CdI2-type HfS₂, freestanding sheet, 4 layers; LDA; VBM depth below vacuum 6.49 eV
Co₃NiB₂ (110) surface (space group Fmm2), 3.6 Å film; PBE; magnetization M 0.61 μ_B/atom
Hg4ZnS5 (space group R3m), (11-20) surface, 8.3 Å film; Stillinger-Weber (force field); surface energy per unit area 0.73 J/m2
LaLuO₂Cl₂ (space group Imma); PBE; max. Γ phonon freq. (computed cell) 562.2 1/cm
Ga₃Al₂As₅ (11-20) surface (space group R3m), 8.1 Å film; PBE+D3(BJ); VBM depth below vacuum 5.02 eV
CeCu2SiGe (space group I4mm), (100) surface, 4.1 Å film; PBE; surface energy per unit area 1.39 J/m2
Zn3STe2 (space group Cm), (010) surface, 12.6 Å film; PBEsol; VBM depth below vacuum 5.28 eV
Mg₅Ge (space group R32), point defect In_Mg (next to 3 Ge and 9 Mg), 1 in 20; PBE (remark: doubtful); energy of substitution -0.17 eV
chalcopyrite CuInS₂ (110) surface, 3.9 Å film; PET-OMat-S+D3(BJ) (machine-learned potential); surface energy per unit area 0.59 J/m2
monoclinic HfO₂ (010) surface (space group P2₁/c), 10.4 Å film; HSE06@PBE; VBM depth below vacuum 4.84 eV
ScInN2 (space group P4/mmm), (110) surface, 4.5 Å film; PBEsol; mean nearest-neighbour (NN) spacing 2.179 Å; slab thickness between the outermost nuclei 2.375 Å; shortest interatomic distance 2.086 Å
Mg2Cd2SSeTe2 (space group Pmm2); PBEsol; D_calc 4.533 g cm⁻³; mean nearest-neighbour (NN) spacing 2.600 Å; lattice constant a 4.389 Å; b-axis length 8.767 Å; cell parameter along the c axis 6.090 Å; mean nearest-neighbour (NN) distance of cadmium for a coordination number of 4 2.700 Å
Sb₄SeS₃Te₂ (space group Pm); LDA; ΔE_f -0.29 eV/atom
CsKPdF₆ (space group F-43m); PET-MAD-S 1.6 (machine-learned potential); mean atomic volume 18.1 Å^3/atom
Li₂TaVO₆ (space group R3); r2SCAN; calculated energy gap 2.71 eV
KNa₂Cl₃ (010) surface (space group Immm), 11.8 Å film; PET-OMat-S (machine-learned potential); surface energy per unit area 0.11 J/m2
R8 Ge; PBE; lattice constant a 10.02 Å; cell parameter along the c axis 5.971 Å
CuZnCdScS4 (space group I-4); PET-OMat-S+D3(BJ) (machine-learned potential); mean atomic volume 21.2 Å^3/atom
AgLiCl₂ (10-10) surface (space group R-3m), 5.4 Å film; HSE06@PBE; VBM depth below vacuum 7.10 eV
Cd₅SSe₄ (space group Imm2); r2SCAN; mean atomic volume 28.1 Å^3/atom
Ge₃C (space group P-4m2); MACE-MPA-0 (machine-learned potential); B_0 132 GPa
Ti₂Ni₂In (100) surface (space group P4₂/mnm), 3.4 Å film; PBEsol; density of states N(E) averaged over approximately E_F ± 0.2 eV 1.279 states/eV per atom
TiMoC (space group P3m1); PET-OMat-S (machine-learned potential) (remark: without LO-TO splitting); highest phonon wavenumber at q = 0 (without LO–TO splitting) 680 1/cm
LaBC (100) surface (space group I4mm), 8.0 Å film; LDA+SOC; calculated energy gap 0.33 eV
ZrCoNiSi2 (space group I-4m2), Sc substituting for Zr, 1 in 5; PBEsol (remark: doubtful); total spin moment m_s of the cell 2.808 Bohr magnetons
NbP (space group I41md), Ta substituting for Nb, 1 in 18; PET-OMAD-S (machine-learned potential); energy of substitution 0.12 eV
Cu₃AgBr₄ (space group P-43m); r²SCAN+D4; v_L (polycrystal) 3.164 km/s; speed of sound (shear waves, polycrystal) 0.971 km/s; Debye characteristic temperature from elastic data 114.1 K
B11 TiCu (100) surface, 6.2 Å film; PBEsol; mean nearest-neighbour (NN) spacing 2.526 Å; slab thickness between the outermost nuclei 4.532 Å; shortest interatomic distance 2.498 Å
alpha-MoB2 (space group P6/mmm), O substituting for B, 1 in 16; optB88-vdW; density of states N(E) averaged over approximately E_F ± 0.4 eV 0.466 states/eV per atom
InGa3PSb3 (space group Pm); MACE-MPA-0 (machine-learned potential); v_L (polycrystal) 3.960 km/s; speed of sound (shear waves, polycrystal) 2.157 km/s; Debye characteristic temperature from elastic data 233.1 K
Cd₅SeTe₄ (11-20) surface (space group R3m), 9.1 Å film; PET-OMat-S+D3(BJ) (machine-learned potential); surface energy per unit area 0.35 J/m2
ScInAlN3 (space group P3m1); LDA; calculated largest gap near E_F 1.614 eV; calculated energy separation between the highest filled and lowest empty states 1.614 eV